At the PET-OMat-S (machine-learned potential) level, Co2Ni5 (space group Immm) (-1% uniaxial strain along [100]) shows an energy difference ΔE with respect to the unstrained lattice of 0.937 meV per atom and a uniaxial stress (+ tensile, − compressive) of -2.857 GPa.
At the PET-OMat-S+D3(BJ) (machine-learned potential) level, Sc₄InN₅ (space group I4/m, #87) (-2.4% biaxial strain in the (100) plane) shows an energy difference ΔE with respect to the unstrained lattice of 18.88 meV per atom and a half-trace of the in-plane stress tensor (compression negative) of -11.42 GPa.
According to GFN1-xTB (tight binding), IrNi3Si4 (space group Pm) (+1% biaxial strain in the (100) plane) (remark: doubtful: it relaxed to a cell whose proportions differ from the given one's by over 8%) has an energy difference ΔE with respect to the unstrained lattice of 1.356 meV per atom and a half-trace of the in-plane stress tensor (compression negative) of 1.236 GPa.
At the PBE level, ScPb2TaO6 (space group Amm2) (-2% biaxial strain in the (001) plane) shows an energy difference ΔE with respect to the unstrained lattice of 9.129 meV per atom and a half-trace of the in-plane stress tensor (compression negative) of -5.280 GPa.
According to PBE, MgZn₂O₃ (space group P3m1, #156) (+1.5% biaxial strain in the (0001) plane) has an energy difference ΔE with respect to the unstrained lattice of 3.396 meV per atom and a half-trace of the in-plane stress tensor (compression negative) of 2.923 GPa.
At the LDA level, zinc-blende indium nitride (-4.5% biaxial strain in the (001) plane, other dimensions held) shows an energy difference ΔE with respect to the unstrained lattice of 66.13 meV per atom and a half-trace of the in-plane stress tensor (compression negative) of -17.00 GPa.
According to GFN1-xTB (tight binding), HfTi3C2N2 (space group Pmm2) (+3% uniaxial strain along [010]) has an energy difference ΔE with respect to the unstrained lattice of 9.731 meV per atom and a uniaxial stress (+ tensile, − compressive) of 9.403 GPa.
At the MACE-MPA-0 (machine-learned potential) level, FeCo₃ (space group Cmmm, #65) (-2.4% biaxial strain in the (001) plane) shows an energy difference ΔE with respect to the unstrained lattice of 13.37 meV per atom and a half-trace of the in-plane stress tensor (compression negative) of -8.382 GPa.
At the SevenNet-0 (machine-learned potential) level, Zr2TiN3 (space group P21/m) (-1% biaxial strain in the (010) plane) shows an energy difference ΔE with respect to the unstrained lattice of 2.907 meV per atom and a half-trace of the in-plane stress tensor (compression negative) of -4.060 GPa.
At the PBE+D3(BJ) level, LaYGeI2 (space group R3m) (+3% biaxial strain in the (0001) plane, other dimensions held) shows an energy difference ΔE with respect to the unstrained lattice of 14.45 meV per atom and a half-trace of the in-plane stress tensor (compression negative) of 2.179 GPa.
At the PET-OMAD-S (machine-learned potential) level, BaCaTi₂O₆ (space group P4/mmm, #123) (-1% uniaxial strain along [110]) shows an energy difference ΔE with respect to the unstrained lattice of 1.026 meV per atom and a uniaxial stress (+ tensile, − compressive) of -2.789 GPa.
At the MACE-MPA-0 (machine-learned potential) level, alpha-PbO2-type titanium dioxide (+1.6% uniaxial strain along [001]) shows an energy difference ΔE with respect to the unstrained lattice of 2.033 meV per atom and a uniaxial stress (+ tensile, − compressive) of 3.862 GPa.
At the PBEsol level, In₂Ga₂PAs₃ (space group Pm, #6) (-3.6% biaxial strain in the (001) plane, other dimensions held) shows an energy difference ΔE with respect to the unstrained lattice of 33.53 meV per atom and a half-trace of the in-plane stress tensor (compression negative) of -6.443 GPa.
According to PET-OMat-S (machine-learned potential), Zr₂TiC (space group P6₃/mmc, #194) (+1.6% biaxial strain in the (0001) plane, other dimensions held) has an energy difference ΔE with respect to the unstrained lattice of 8.427 meV per atom and a half-trace of the in-plane stress tensor (compression negative) of 4.698 GPa.
At the LDA level, Ni₃Pb₂S₂ (space group R3̄m, #166) (-1.5% biaxial strain in the (0001) plane) shows an energy difference ΔE with respect to the unstrained lattice of 3.427 meV per atom and a half-trace of the in-plane stress tensor (compression negative) of -2.391 GPa.
At the PBEsol level, hafnium titanate (space group Pmn2₁, #31) (+3% uniaxial strain along [010]) shows an energy difference ΔE with respect to the unstrained lattice of 3.306 meV per atom and a uniaxial stress (+ tensile, − compressive) of 2.032 GPa.
According to PBE, TlInAsBr (space group Fmmm, #69) (+3% biaxial strain in the (001) plane) has an energy difference ΔE with respect to the unstrained lattice of 7.321 meV per atom and a half-trace of the in-plane stress tensor (compression negative) of 1.226 GPa.
According to PET-MAD-S 1.6 (machine-learned potential), ZrMoN₂ (space group P6̄m2, #187) (+1.5% biaxial strain in the (0001) plane) has an energy difference ΔE with respect to the unstrained lattice of 8.230 meV per atom and a half-trace of the in-plane stress tensor (compression negative) of 7.810 GPa.
At the MEAM (force field) level, MnFe2 (space group Cmme) (+1.6% biaxial strain in the (100) plane) shows an energy difference ΔE with respect to the unstrained lattice of 3.623 meV per atom and a half-trace of the in-plane stress tensor (compression negative) of 3.023 GPa.
According to SevenNet-0 (machine-learned potential), FeNiTi2O6 (space group R3) (+2% biaxial strain in the (0001) plane) has an energy difference ΔE with respect to the unstrained lattice of 6.638 meV per atom and a half-trace of the in-plane stress tensor (compression negative) of 5.058 GPa.
At the rev-vdW-DF2 level, cubic ruthenium tetroxide (-1.2% biaxial strain in the (111) plane) shows an energy difference ΔE with respect to the unstrained lattice of 0.737 meV per atom and a half-trace of the in-plane stress tensor (compression negative) of -0.326 GPa.
According to rigid-ion Morse (force field), nickel oxide (space group R3̄m, #166) (+1.2% uniaxial strain along [0001]) has an energy difference ΔE with respect to the unstrained lattice of 1.208 meV per atom and a uniaxial stress (+ tensile, − compressive) of 3.532 GPa.
According to rigid-ion Morse (force field), GeSiO₄ (space group Cmmm, #65) (+0.75% uniaxial strain along [100]) has an energy difference ΔE with respect to the unstrained lattice of 0.524 meV per atom and a uniaxial stress (+ tensile, − compressive) of 2.485 GPa.
According to PBEsol+D3(BJ), InGa₃Te₂Se₂ (space group P3m1, #156) (+2% biaxial strain in the (0001) plane) has an energy difference ΔE with respect to the unstrained lattice of 5.615 meV per atom and a half-trace of the in-plane stress tensor (compression negative) of 1.636 GPa.